crystal	case	method	remark	ΔEB(Hf 4f7/2) relative to the substrate line [eV]
fluorinated (001) surface of monoclinic HfO2 with a bridging F coverage of 7.6 nm⁻²	surface Hf atom (bonded to 4 O and 2 F, and to Cl of the adsorbate; 1.0 Å below the adsorbate-free surface's top heavy atom) beside intact adsorbed TiCl4, adsorbed at an areal density of 0.95/nm²	HSE06 ΔSCF on r2SCAN+rVV10 geometries	its lab check passed, but had no case like this; one of several forms of this termination; the surface is metastable, as it has a lower form; less sure for a transition metal in a compound	0.08